Simulation summary

MS0 run on MgPdGa, (10-10) slab, about 8 Å thick (on the ordered crystal's own axes), with Y for the outermost Ga finished: DOS near E_F (about ±0.2 eV) = 0.470 states/eV per atom
GGA-PBEsol run on U2SbN2 in I4/mmm, (100) surface, 7.6 Å film finished: DOS near E_F (about ±0.2 eV) = 1.530 states/eV per atom, spin polarization around the Fermi energy = 65.52 %, largest local magnetic moment (spin contribution) = 0.908 Bohr magnetons
r²SCAN run on half-Heusler MgCuSb in F-43m finished: DOS near E_F (about ±0.2 eV) = 0.105 states/eV per atom
HSE run on (110)-oriented Mg3La4Y surface in P4/mmm, 8.2 Å film finished: DOS near E_F (about ±0.2 eV) = 0.984 states/eV per atom
OFR2 run on (100)-oriented SrZn3 surface in Pmmn, 8.6 Å film finished: DOS near E_F (about ±0.2 eV) = 0.575 states/eV per atom
r²SCAN run on VCo2Ga in Fm-3m finished: DOS near E_F (about ±0.2 eV) = 0.297 states/eV per atom, average electron speed at the Fermi level = 3.378 10⁵ m/s, spin polarization around the Fermi energy = 95.75 %, largest local magnetic moment (spin contribution) = 1.113 Bohr magnetons
r²SCAN run on MnPd4 in I4/m, (110) surface, 4.3 Å film (remark: not the ground state) finished: DOS near E_F (about ±0.2 eV) = 1.066 states/eV per atom, spin polarization around the Fermi energy = -11.49 %, largest local magnetic moment (spin contribution) = 4.325 Bohr magnetons
TASK run on HfMoSi in P-62m, (10-10) surface, 18.2 Å film finished: DOS near E_F (about ±0.2 eV) = 0.753 states/eV per atom